1. Ni6CoPt in P-6m2: WC (remark: doubtful: it includes the strain energy of another functional's geometry) alloy formation enthalpy from the P63/mmc parent compounds Ni$_3$Pt and Ni$_3$Co 13.64 meV/atom